| formula | space group | case | functional | result |
|---|---|---|---|---|
| trigonal MoTiSTe<sub>3</sub> | P3m1, #156 | point defect S<sub>Mo</sub> (q = 0), supercell of 54 atoms | hybrid DFT (HSE06) | highest spin moment of any atom 0.459 μ_B |
| Ti2TaAl3 | Cmmm | (010) surface, 17.8 Å film | DFT (LDA) | WF 4.14 eV |
| LiBa2CuP2 | P-6m2 | (11-20) surface, 8.6 Å film | WC | electron affinity χ 1.52 eV |
| monoclinic BaTa<sub>2</sub>O<sub>6</sub> (barium tantalum oxide) | C2/m, #12 | - | MACE-MPA-0 (machine-learned potential) | enthalpy of formation -3.15 eV/atom |